{"formula": "trigonal Br6 Ge1 Sn2", "sg": "P-31m", "xc": "vdW-DF3-opt1", "theoretical bandgap energy [eV]": 1.7}
{"formula": "cubic Bi2 Ni1", "sg": "Pa-3", "case": "(001)-oriented surface, film 9.7 angstroms in thickness", "xc": "HISS", "remark": "doubtful: it includes the strain energy of another functional's geometry", "surface formation energy [J/m^2]": 0.3}
{"formula": "As2 O3", "case": "neutral oxygen vacancy (site 1 of 3) in a sheet, 20-atom supercell", "xc": "HSE12", "E_vac − E_CBM [eV]": 1.9}
{"formula": "Sc6ZnAl5", "sg": "Cmmm", "case": "(010) surface, 7.1 Å film", "xc": "HSE", "workfunction [eV]": 4.1}
{"formula": "orthorhombic Ca1 Cu1 Si2", "sg": "Cmcm", "xc": "HSE", "DOS within ~0.4 eV of EF [states/eV per atom]": 0.230}
{"formula": "monoclinic ordered Ga2Se1.5Te1.5", "sg": "Cm", "xc": "r²SCAN", "volume [Å3/atom]": 29}
{"formula": "NiPtBi2", "sg": "P-3m1", "xc": "vdW-DF-C09", "remark": "without LO-TO splitting", "highest-frequency Γ mode without LO–TO splitting [cm⁻¹]": 197}
{"formula": "HfZr2Ti5N4", "sg": "Pmm2", "case": "O substituting for N (next to 1 Hf and 5 Ti), 1 in 12", "xc": "r²SCAN", "energy of substitution [eV]": -1.6}
{"formula": "Yb4Bi3", "sg": "I-43d", "xc": "HSE", "DOS within ~0.4 eV of EF [states/eV per atom]": 0.722}
{"formula": "tetragonal Fe2 O3 Se2 Sm2", "sg": "I4/mmm", "xc": "HSE", "magnetic moment per atom [μB/atom]": 2.0}
{"formula": "PtIn2", "sg": "I4/mcm", "case": "(101) surface, 8.5 Å film", "xc": "HSE", "remark": "doubtful: it includes the strain energy of another functional's geometry", "surface formation energy [J/m^2]": 0.8}
{"formula": "Rb3NaRu2O8", "sg": "P-3m1", "case": "Cl substituting for O (2-fold site), 1 in 24", "xc": "r²SCAN", "net spin magnetisation per cell [μB]": 13, "highest spin magnetic moment among all atomic sites [μB]": 1.737}
{"formula": "SrIrO4", "sg": "C2/c", "xc": "r²SCAN", "remark": "doubtful", "⟨dNN⟩ [angstrom]": 1.996, "average distance between Ir and its 6 nearest neighbours [angstrom]": 1.933}
{"formula": "cubic Mg1 Rh1 Zn1 Zr1", "sg": "F-43m", "case": "(110)-oriented surface, film 4.5 angstroms in thickness", "xc": "GGA-PBEsol", "DOS within ~0.2 eV of EF [states/eV per atom]": 1.109}
{"formula": "InAu2Bi", "sg": "Pmmn", "case": "Pb substituting for In, 1 in 8", "xc": "GGA-PBEsol", "DOS within ~0.4 eV of EF [states/eV per atom]": 0.390}
{"formula": "monoclinic Hf2 N3 Y2", "sg": "C2/m", "case": "(001)-oriented surface, film 16.4 angstroms in thickness", "xc": "SevenNet-0 (machine-learned potential)", "surface formation energy [J/m^2]": 0.9}
{"formula": "CrB-type ScSi", "sg": "Cmcm", "case": "bismuth substitutional on scandium, 12.5% Bi substitution", "xc": "r²SCAN", "DOS within ~0.4 eV of EF [states/eV per atom]": 0.473}
{"formula": "rhombohedral ordered Ta0.75Nb0.25S2", "sg": "R-3m", "xc": "mBEEF", "remark": "doubtful: it includes the strain energy of another functional's geometry", "E_f [eV per atom]": -1.0}
{"formula": "tetragonal ordered Cs0.5Rb0.5CdSb", "sg": "P4mm", "xc": "vdW-DF2", "DOS within ~0.4 eV of EF [states/eV per atom]": 0.147}
{"formula": "orthorhombic Au1 Se3 Sr1 Y1", "sg": "Cmcm", "xc": "CAM-B3LYP", "theoretical widest DOS gap near the Fermi level EF [eV]": 4.834, "theoretical ε(lowest unoccupied) − ε(highest occupied) [eV]": 4.834}
{"formula": "Rb2CuAuCl6", "sg": "I4/mmm", "xc": "PET-OMat-S (machine-learned potential)", "volume [Å3/atom]": 29}
{"formula": "sinoite (Si2N2O)", "case": "rhodium substitutional on silicon, substitution level 1/12", "xc": "MS-B86bl", "net spin magnetisation per cell [μB]": 1, "highest spin magnetic moment among all atomic sites [μB]": 0.535}
{"formula": "rhombohedral Na1 Rh1 Se2", "sg": "R-3m", "case": "(11-20)-oriented surface, film 9.4 angstroms in thickness", "xc": "GGA-PBEsol", "surface formation energy [J/m^2]": 0.9}
{"formula": "monoclinic Hf3 S4 Se1 Te1", "sg": "Cm", "xc": "r2SCAN+D3(BJ)", "volume [Å3/atom]": 25}
{"formula": "trigonal La1 P2 Pt2 Sr1", "sg": "P-3m1", "case": "(11-20)-oriented surface, film 4.1 angstroms in thickness", "xc": "r2SCAN+SOC", "workfunction [eV]": 3.5}
{"formula": "trigonal Au1 Hf3 Sb2 Zr3", "sg": "P31m", "case": "lead substitutional on antimony, substitution level 1/6", "xc": "HSE", "energy of substitution [eV]": 1.4}
{"formula": "rhombohedral Cs2 Cu3 F12 Sn1", "sg": "R-3m", "case": "neutral copper vacancy, 36-atom supercell", "xc": "HSE", "remark": "not the ground state; doubtful: the moment doesn't fit the electron count, so bands are partly filled on this k-mesh", "theoretical widest DOS gap near the Fermi level EF [eV]": 0.381, "theoretical ε(lowest unoccupied) − ε(highest occupied) [eV]": 0.000, "net spin magnetisation per cell [μB]": 3.5, "highest spin magnetic moment among all atomic sites [μB]": 0.882}
{"formula": "tetragonal Au1 Cu1 In1", "sg": "I4mm", "case": "tin substitutional on indium, 20% Sn substitution", "xc": "r²SCAN", "DOS within ~0.4 eV of EF [states/eV per atom]": 0.290}
{"formula": "rhombohedral Pt1 Te1", "sg": "R-3m", "case": "molybdenum substitutional on platinum, substitution level 1/14", "xc": "r²SCAN", "remark": "doubtful: it includes the strain energy of another functional's geometry", "energy of substitution [eV]": 1.5}
{"formula": "tetragonal Ga1 Mo1 Nb1 Ti1", "sg": "P4mm", "case": "lead substitutional on gallium, substitution level 1/8", "xc": "HSE12", "DOS within ~0.4 eV of EF [states/eV per atom]": 0.265}
{"formula": "P1 S4 Sc1", "case": "tin substitutional on scandium in a sheet, substitution level 1/6", "xc": "GGA-PBEsol", "energy of substitution [eV]": 4.4}
{"formula": "SrPtGe", "sg": "P213", "case": "(001) surface, 13.2 Å film", "xc": "r²SCAN", "⟨dNN⟩ [angstrom]": 2.633, "slab thickness between the outermost nuclei [angstrom]": 11.45, "closest atom–atom distance [angstrom]": 2.371}